{"compound": "Y6Zn4GaSn", "space_group": "C2/m, No. 12", "method": "r²SCAN", "average Sn-site bond length (8 nearest neighbors) [angstrom]": 3.175}